Calculations on CaTl2Br4 (100) (space group C2/m, #12) (6.1 Å thick film) with r²SCAN+SOC yield an electron affinity χ of 2.87 eV.

Calculations on FrGaSSe (110) (space group P-1, #2) (10.6 Å thick film) with DFT-HSE06 yield an electron affinity χ of 2.16 eV.

With HSE12s, we obtain for ScAg2InO4 (10-10) (space group P-3m1, #164) (14.0 Å thick film) an electron affinity χ of 4.06 eV.

With DFT-PBEsol, we obtain for neutral antisite Se on the Te sublattice in a sheet of CuBiSeTe (supercell of 32 atoms) an electron affinity χ of 4.80 eV.

Calculations on MgCdS2 (010) (space group Cm, #8) (8.1 Å thick film) with DFT-PBEsol yield an electron affinity χ of 3.88 eV.

With HSE12s, we obtain for a free-standing 2D crystal of TeAsCl (remark: doubtful) an electron affinity χ of 3.37 eV.

With DFT-r2SCAN, we obtain for Cs2VCl4Br2 (100) (space group I4/mmm, #139) (11.0 Å thick film) an electron affinity χ of 5.79 eV.

Calculations on CuPbAsO4 (001) (space group P-1, #2) (15.0 Å thick film) with DFT-HSE06 yield an electron affinity χ of 4.36 eV.

With OFR2, we obtain for a free-standing 2D crystal of arsenic (space group P-3m1, #164) (1 layer thick) an electron affinity χ of 3.69 eV.

With HISS, we obtain for BaAg2SiSe2Te2 (110) (space group Fmm2, #42) (3.6 Å thick film) an electron affinity χ of 3.30 eV.

With DFT-r2SCAN, we obtain for Si4C3Ge (010) (space group Pmc2_1, #26) (11.3 Å thick film) an electron affinity χ of 4.66 eV.

Calculations on Pb5SSe3Te (010) (space group Cm, #8) (6.5 Å thick film) with DFT (LDA) yield an electron affinity χ of 4.23 eV.

With rMGGAC, we obtain for the (100) surface of AgIBr2 (space group C2/m) (3.7 Å film) an electron affinity χ of 4.30 eV.

With TASK, we obtain for K3ReH6 (110) (space group Fm-3m, #225) (9.0 Å thick film) an electron affinity χ of 0.91 eV.

With HSE12+SOC, we obtain for SrCa2Te3 (001) (space group Immm, #71) (6.8 Å thick film) an electron affinity χ of 2.86 eV.

Calculations on PtSiS (100) (space group Pca2_1, #29) (5.8 Å thick film) with DFT-PBEsol yield an electron affinity χ of 4.36 eV.

Calculations on the (100) surface of β-PtO2 (space group Pnnm) (8.9 Å film) with HISS yield an electron affinity χ of 6.98 eV.

Calculations on a free-standing 2D crystal of BiIn3Te6 with DFT-r2SCAN yield an electron affinity χ of 4.29 eV.

With BEEF-vdW, we obtain for the (010) surface of Zn5SeTe4 (space group Cm) (4.2 Å film) an electron affinity χ of 3.35 eV.

With DFT-r2SCAN, we obtain for the (110) surface of NaCuC2 (space group P4/mmm) (15.8 Å film) an electron affinity χ of 3.98 eV.

With EV93, we obtain for a sheet of RhGaSe3 an electron affinity χ of 4.25 eV.

With DFT-HSE06, we obtain for a (110) slab of VCoAs (thickness: approx. 8 Å, indexing: ordered cell, substitution: Ir for outermost Co) an electron affinity χ of 4.67 eV.

Calculations on a free-standing 2D crystal of titanium disulfide (space group C2/m, #12) (4L) with DFT-r2SCAN yield an electron affinity χ of 5.90 eV.

With DFT-HSE06, we obtain for the (11-20) surface of RhAl3S6 (space group R-3) (12.0 Å film) an electron affinity χ of 5.43 eV.

With DFT (LDA), we obtain for Ge2SeTe (11-20) (space group R3m, #160) (6.1 Å thick film) an electron affinity χ of 4.42 eV.

With r²SCAN+D3(BJ), we obtain for a neutral vacant F site (site 3 of 3) in a sheet of Sn2HfF8 (supercell of 33 atoms) (remark: doubtful) an electron affinity χ of 3.13 eV.

Calculations on HgZn4Te5 (100) (space group I-4m2, #119) (4.4 Å thick film) with WC yield an electron affinity χ of 2.98 eV.

With DFT-r2SCAN, we obtain for PbSn2Te3 (100) (space group Immm, #71) (9.0 Å thick film) an electron affinity χ of 3.82 eV.

Calculations on a free-standing 2D crystal of Hf3Zr2SSe9 (space group Cm, #8) (2L) with optB88-vdW yield an electron affinity χ of 5.38 eV.

With DFT-HSE06, we obtain for Cd2ZnWO6 (010) (space group P2_1/c, #14) (8.2 Å thick film) an electron affinity χ of 3.48 eV.

With vdW-DF3-opt2, we obtain for the (110) surface of InAlBP3 (space group Pmn21) (10.5 Å film) an electron affinity χ of 4.50 eV.

With HISS, we obtain for the (010) surface of InAlSe2 (space group C2/c) (12.1 Å film) an electron affinity χ of 5.21 eV.